formula	symmetry	theory	result
BaPd<sub>2</sub>Ga	P6<sub>3</sub>/mmc	r2SCAN	Bader partial charge averaged over Ba sites 1.26 e; Bader partial charge averaged over Pd sites -0.73 e; Bader partial charge averaged over Ga sites 0.20 e
Hf6PdSn2	P-62m	r2SCAN	Bader partial charge averaged over Hf sites 0.95 e; Bader partial charge averaged over Pd sites -2.30 e; Bader partial charge averaged over Sn sites -1.70 e